We ran r²SCAN+rVV10 on a surface Ru atom (bonded to H and 9 Ru; level with the adsorbate-free surface's top heavy atom; one of 2 alike) beside reacted RuCp2 (split into C10H9Ru (on Ru) and H (on Ru)) on bare Ru(0001) (coverage 0.99 per nm²) (remark: other products may be lower) and found that its Ru-H bond distance is 1.88 Å, its d_min(Ru–Ru) is 2.57 Å and its longest Ru-Ru bond distance is 2.75 Å.